Computed values

At the HSE06 with spin-orbit coupling where it matters, over all directions level, Ba2Ta2O7 in Cmcm shows an effective mass of electrons of 1.60 m_e.